First-principles data

With LC-ωPBE-D3(BJ)/SMD//B3LYP-D4, we obtain for silicon-germanium bond oxidation by an aqueous etchant of H2O2 plus HCl in the Si(GeH3)2(OH)-GeH3 cluster used to model SiGe (nonconcerted oxidation, 3 additional explicit H₂O, 1 M preformed etchant complex) (remark: this method missed its lab check; the change with temperature is unreliable; a structure keeps a stray imaginary mode; ωB97M-V's barriers for Ge and SiGe are far above those from measured etch rates) a log10 of the pseudo-first-order Eyring rate constant per bond in s⁻¹ at 80 °C and 1 mol/L preassociated etchant of -6.6. With PBE0-D3(BJ)/SMD//B3LYP-D4, we obtain for the aqueous GeH2(SiH3)-SiH3 + F⁻ reaction (Ge–Si cleavage, SiGe cluster model) (no further explicit waters, etchant at 1 mol/L, direct path with no adduct) (remark: this method missed its lab check; the change with temperature is unreliable; rough, as its top isn't a saddle; with so few waters the barrier may be far off; ωB97M-V's barriers for Ge and SiGe are far above those from measured etch rates) a common logarithm of the transition-state theory (TST) rate per bond per second in 1 molar etchant at 80 °C of -3.1.